Simulation summary

## (111) surface of silicon with one H atop every top-layer Si atom, etch step (*Si)SiCl3 + Cl(g) → *Si• + SiCl4(g) (Cl• breaking the last Si-Si back bond; once the site has reacted with 2 HCl), 1.15 nm² supercell
rev-vdW-DF2//r2SCAN+rVV10 results
remark: not checked against measurements; its electronic state is in doubt; without the halogen atom's spin-orbit coupling
reaction energy ΔE = E(separated products) − E(separated reactants): -2.62 eV

## gaseous B(SMe)3, name: tris(methanethiolato)borane
B2GP-PLYP-D3(BJ)//ωB97X-D3(BJ) results
remark: not checked against measurements; the ion is at best metastable
adiabatic electron affinity (AEA): -0.36 eV
vertical photodetachment energy of the anion: 0.78 eV

## RuAl(110)/TiN(111) CSL heterointerface (N-terminated TiN) with interstitial B, Γ = 1/1.64 atoms/nm², 13:21 interface supercell, twisted by 11.3°, TiN lattice strained 1.7% and -1.2%
DFT-PBEsol results
remark: the same calculation in r2SCAN missed its lab check; an idealized interface, with no sites tried inside the TiN
Rice-Wang change in work of separation per solute atom, solute on the RuAl fracture surface (negative if embrittling): 0.14 eV

## bixbyite (Ia-3) In2O3 with a hydroxylated (111) face carrying bridging OH at an areal density of 3.4 nm⁻², surface In atom (bonded to 5 O, and to O of the adsorbate; 1.7 Å below the adsorbate-free surface's top heavy atom; one of 2 alike) beside the adsorbed product of the step O-H* + MoO2Cl2 → O-MoO2Cl* + HCl, adsorption density 0.56 nm⁻²
r2SCAN ΔSCF on r2SCAN+rVV10 geometries results
remark: its lab check passed, but had no case like this; the product may have lower forms
indium 3d5/2 core-electron binding energy shift (ΔCEBE) from the same level in the substrate: 0.33 eV
initial-state term of ΔEB(In 3d5/2) relative to the substrate line: 0.28 eV
final-state contribution to the In 3d5/2 core-level shift relative to the substrate peak: 0.05 eV

## a-InGaZnO4 (low density, 4.75 g/cc), O atom (bonded to 1 In, 1 Ga and 2 Zn; 3.64 Å from the defect) at an O vacancy holding two H (charge 0; as two H on metals; the missing O was bonded to 2 In, 1 Ga and 1 Zn; nearest metals Zn at 2.0 Å, Ga at 2.4 Å, In at 2.5 Å, In at 2.5 Å and Ga at 3.3 Å)
LAK on r2SCAN geometries results
remark: such values missed their lab check; a learned potential made the glass
nuclear quadrupole coupling constant C_Q of ¹⁷O: -2.81 MHz

## gas-phase dissociative ionization e⁻ + ZnEt(NEt2) → Zn(NEt2) + C2H5⁺ + 2 e⁻
B2GP-PLYP-D3(BJ)//ωB97X-D3(BJ) results
remark: not checked against measurements
thermochemical threshold at 0 K: 11.05 eV

## pristine Cu(100) surface, etch step NF3(g) → F (on 2 Cu) + NF2 (on 3 Cu) (NF3 breaking its N-F bond), 1.01 nm² supercell
transition-state theory on RPBE//r2SCAN+rVV10 results
remark: not checked against measurements
common logarithm of the reaction frequency per free site in s⁻¹ at 25 °C, gas supplied at 1 Torr: -8.1
common logarithm of the reaction frequency per free site in s⁻¹ at 250 °C, gas supplied at 1 Torr: -3.5
common logarithm of the reaction frequency per free site in s⁻¹ at 600 °C, gas supplied at 1 Torr: -0.8

## aqueous conversion of [CaF(H2O)7]⁺ (dodecahedral, singlet) to [CaF(H2O)6]⁺ (pentagonal bipyramidal, singlet), balanced with H2O(l)
PBE0-D3(BJ)/SMD//B3LYP-D4 with no outer waters results
remark: not checked against measurements
standard free energy change ΔG° at 25 °C: -4.3 kJ/mol

## aqueous cleavage of the Si-Si bond of SiH(OH)-SiH2 in the ring SiH(OH)(SiH2)3 (a cluster model of amorphous silicon) by OH⁻, 3 additional explicit water molecules, 1 M etchant, direct pathway without an adduct, not the lowest path found
ωB97M-V/C-PCM//B3LYP-D4 results
remark: this method missed its lab check
ΔG‡(25 °C, largest rise from reactants or any earlier minimum): 55.9 kJ/mol

## reaction MoCpN* → Mo(Cp)* + N* on Mo(110)
r2SCAN+rVV10//rev-vdW-DF2 results
remark: this method puts whole depositions too far uphill
energy of reaction with all species adsorbed separately: 0.37 eV

## electron-attachment-induced OH loss from gas-phase AsO(OH) giving AsO⁻
PBE0-D3(BJ)//ωB97X-D3(BJ) results
remark: not checked against measurements
thermochemical threshold at 0 K: 2.45 eV

## amorphous In-Ga-Zn oxide (In:Ga:Zn = 1:4:1), O atom (bonded to 1 In and 3 Ga; 2.30 Å from the defect) at interstitial H (charge -1; as H on metal; nearest metals Ga at 1.6 Å, Ga at 1.7 Å, Ga at 2.9 Å, Ga at 3.1 Å and Ga at 3.2 Å)
DFT (r2SCAN) results
remark: not checked against measurements; a learned potential made the glass; usually not the lowest form at this charge; without the cell's charged background, about 0.2 eV higher per unit of positive charge; with the core hole its sign may differ
O 1s XPS binding energy shift (initial-state approximation) referenced to the mean of all O sites in the defect-free film: -0.02 eV
O 1s BE shift (initial state only, same atom, defective minus pristine): -0.13 eV